{"compound": "GaN(0001)-(2×2):H with N adatoms", "system": "reaction CH3(g) + H* → CH4(g) (abstraction by a radical) at a surface N adatom, 1.05 nm² slab cell", "method": "transition-state theory on rev-vdW-DF2//r2SCAN+rVV10", "remark": "r2SCAN+rVV10 missed its lab check on barriers; a higher saddle may lie on the way; an electron probably moves on adsorption; the barrier may be largely the molecule's release from another site; the surface has already gained unpaired spins", "log10[k(700 °C)/s⁻¹], starting from the adsorbed state": 8.6, "log10[k(900 °C)/s⁻¹], starting from the adsorbed state": 9.5, "log10[k(1100 °C)/s⁻¹], starting from the adsorbed state": 10.1}
{"compound": "H-covered Si(001)-2×1", "system": "reaction GeH3SiH3(g) + H* → GeH3* + SiH4(g) (exchange with a surface group; the molecule's Ge atom gives one of its own H atoms to the leaving group, and takes the surface's) at a surface Ge atom next to Ge, 2.36 nm² cell", "method": "transition-state theory on rev-vdW-DF2//r2SCAN+rVV10", "remark": "not checked against measurements", "base-10 log of the elementary-step rate constant, in s⁻¹, from the adsorbed initial state at 800 °C": 6.8}
{"compound": "mono-H-terminated Si(100)-(2×1) (one H bonded to each dimer atom)", "system": "etch step (*Si)SiF3 + HF(g) + H2O(g) → *SiH + H2O(g) + SiF4(g) (HF breaking the last Si-Si back bond, with H2O as the proton's relay; once the site has reacted with 2 HF), lateral cell area of 1.18 nm²", "method": "transition-state theory on rev-vdW-DF2//r2SCAN+rVV10", "remark": "r2SCAN+rVV10 missed its lab check on barriers", "log10 of the kinetic constant in s⁻¹ for the adsorbed molecule passing over the barrier at 25 °C": -12.6, "log10 of the kinetic constant in s⁻¹ for the adsorbed molecule passing over the barrier at 250 °C": -2.8, "log10 of the kinetic constant in s⁻¹ for the adsorbed molecule passing over the barrier at 600 °C": 2.3}
{"compound": "α-cristobalite SiO₂(101) terminated by 4.9 non-geminal single silanol groups per nm²", "system": "reaction O-H* + MoCl5 → O-MoCl4* + HCl (first ligand exchange), 1.63 nm² slab cell", "method": "transition-state theory on HSE06-D3(BJ)//r2SCAN+rVV10 with a ωB97M-V cluster correction", "remark": "r2SCAN+rVV10 missed its lab check on barriers", "log10[k(400 °C)/s⁻¹], starting from the adsorbed state": 8.2}
{"compound": "hydrogen-passivated germanium (110) surface outside the reaction site", "system": "reaction SiH2Cl* + H* → SiH2* + HCl(g) (elimination from an adsorbed fragment; the group's Cl leaves with the other site's H) at two bonded surface atoms (Ge-SiH2Cl and Ge-H), 1.36 nm² slab cell", "method": "transition-state theory on r2SCAN+rVV10", "remark": "not checked against measurements; the products lie above the transition state", "log10 of the rate constant in s⁻¹ at 300 °C": -6.5, "log10 of the rate constant in s⁻¹ at 400 °C": -3.6, "log10 of the rate constant in s⁻¹ at 500 °C": -1.5}
{"compound": "bare bixbyite In₂O₃(111) surface", "system": "ligand transfer O* + BBr3 → O-BBr2* + Br*, which hands Br to a top In atom (originally bonded to 5 O), lateral cell area of 1.78 nm²", "method": "transition-state theory on RPBE//r2SCAN+rVV10", "remark": "not checked against measurements; a higher saddle may lie on the way; the barrier may be largely the molecule's release from another site; the ligand ends on another atom; the saddle covers only a later part of the step", "log10 of the kinetic constant in s⁻¹ for the adsorbed molecule passing over the barrier at 150 °C": 5.5, "log10 of the kinetic constant in s⁻¹ for the adsorbed molecule passing over the barrier at 250 °C": 7.0, "log10 of the kinetic constant in s⁻¹ for the adsorbed molecule passing over the barrier at 350 °C": 8.0}
{"compound": "a-Si₃N₄ surface model with 4.3 NH₂ sites and 4.3 NH sites per nm²", "system": "etch step (*N)3SiF + HF(g) + H2O(g) → (*N)2SiF2 + *NH + H2O(g) (HF breaking the Si-N back bond, with H2O as the proton's relay), fourfold-coordinated Si, initially 1.61 Å from F and 1.74/1.74/1.75 Å from its N neighbors, 1.74 Å bond dissociates, 1.16 nm² simulation cell", "method": "transition-state theory on r2SCAN+rVV10", "remark": "this method missed its lab check on barriers; a lower path may exist; its edge-sharing tetrahedra may be unusually reactive; one patch of a glass that a learned potential made; one site of one small amorphous model; the surface is metastable, as it has a lower form", "log base 10 of the per-second reaction rate constant of the adsorbed species at 25 °C": -20.2, "log base 10 of the per-second reaction rate constant of the adsorbed species at 250 °C": -6.0, "log base 10 of the per-second reaction rate constant of the adsorbed species at 600 °C": 1.5}
{"compound": "H-terminated Si₀.₇₅Ge₀.₂₅(001)-(2×1) apart from the reaction site, pseudomorphically strained to Si (−1.0%)", "system": "reaction SiHCl3(g) → SiHCl2* + Cl* (dissociative adsorption) at the two atoms of one dimer (bare Si and bare Si), 2.36 nm² slab cell", "method": "transition-state theory on r2SCAN+rVV10", "remark": "this method missed its lab check on barriers; one random arrangement of the alloy", "log10[k(800 °C)/s⁻¹], starting from the adsorbed state": 10.9, "log10[k(1000 °C)/s⁻¹], starting from the adsorbed state": 11.0}